* HfTiSe3 [Pbcn]: r²SCAN+rVV10 net moment 0.00 μB per atom